low-density a-InGaZnO4 model with ρ = 5.53 g·cm⁻³, 11 O atoms (those within 4 Å of the defect) at an O vacancy (charge +2; the missing O was bonded to 2 In and 1 Ga; nearest metals In at 2.4 Å, In at 2.5 Å, Ga at 2.9 Å, Ga at 3.0 Å and Zn at 3.1 Å); r2SCAN (remark: not checked against measurements; a learned potential made the glass; without the cell's charged background, about 0.2 eV higher per unit of positive charge); mean initial-state O 1s binding-energy shift (relative to the same atoms without the defect): 0.20 eV